Formula; Symmetry; System; Theory; Remark; Result
tetragonal Sc5GaN6 (scandium gallium nitride); P4/mmm; -; PET-OMat-S+D3(BJ) (machine-learned potential); without LO-TO splitting; highest zone-center phonon 698 cm-1
Zr2GeO6; Immm; -; DFT (PBEsol); -; formation energy -2.67 eV/atom
WMoSe2Te2; -; two-dimensional crystal; DFT (PBEsol); -; "lattice constant a 3.328 Å; lattice constant b 6.066 Å; mean distance to the nearest neighbour 2.602 Å; height between the outermost atoms 3.956 Å"
tetragonal CdSnO2 (cadmium tin oxide); P4mm; at 4.5 GPa; TASK; -; hole mass (harmonic mean over directions) 0.617 m_e